Computed values

## NiIr (P4/mmm)
PBEsol results
resistivity times mean free path, ρλ (along c): 5.274 10⁻¹⁶ Ω m²

## orthorhombic Ta$_3$N$_5$
RPBE results
calculated band gap: 1.23 eV